Computed values

Calculations on the aqueous cleavage of the Si-O bond of Si(OH)3-OGa(OH)2(H2O) (a cluster model of a silicate of Ga) by HF with H3O⁺ (3 further explicit waters, etchant at 1 mol/L, its parts already together, associative path) with ωB97M-V/SMD//B3LYP-D4 (remark: this method missed its lab check; includes the metal's uptake of water; the metal may hold too few waters; forms with a further bridge, which can be much lower, were left out) yield a Gibbs free energy of the reactant complex relative to the separated reactants at 25 °C of -54.7 kJ mol⁻¹, a Gibbs free energy change at 25 °C from the separated reactants to transition state 1 (Si-F bond-forming step) of -10.2 kJ mol⁻¹, a Gibbs free energy of the first intermediate (adduct) relative to the separated reactants at 25 °C of -20.5 kJ mol⁻¹, a TS2 free energy vs. free reactants (2 H transfers, 25 °C) of -3.8 kJ mol⁻¹, a Gibbs free energy of the second intermediate (adduct) relative to the separated reactants at 25 °C of -23.2 kJ mol⁻¹ and a TS3 free energy referenced to the free reactants (H transfer, 25 °C) of 1.8 kJ mol⁻¹.

With r²SCAN-D4/SMD//B3LYP-D4, we obtain for H₃PO₄-assisted hydrolysis of the Si-O bond of Si(CF₃)(OH)₂-OSiH₃ in water (cluster model of a low-k film or silane monolayer) (3 additional explicit water molecules, 1 M etchant, associative mechanism) (remark: this method missed its lab check) a Gibbs free energy of the reactant complex relative to the separated reactants at 25 °C of 7.6 kJ mol⁻¹, a Gibbs free energy change at 25 °C from the separated reactants to transition state 1 (Si-O bond-forming step) of 36.5 kJ mol⁻¹, a Gibbs free energy of the first intermediate (adduct) relative to the separated reactants at 25 °C of 35.1 kJ mol⁻¹, a TS2 free energy vs. free reactants (2 H transfers, 25 °C) of 44.6 kJ mol⁻¹, a Gibbs free energy of the second intermediate (adduct) relative to the separated reactants at 25 °C of 35.0 kJ mol⁻¹ and a TS3 free energy referenced to the free reactants (H transfer, 25 °C) of 40.9 kJ mol⁻¹.